With PET-MAD-S 1.6 (machine-learned potential), we obtain for TaNbCo6 [No. 187] a mean atomic volume of 11.7 A^3/atom.